Cu2SeTe in I-42d, #122 by PET-MAD-S 1.6 (machine-learned potential) -> shear modulus (Hill average) 12.94 GPa, Young's modulus (Hill average) 36.62 GPa, elastic constant C11 82.37 GPa, elastic constant C12 67.52 GPa, elastic constant C13 65.68 GPa, elastic constant C33 85.78 GPa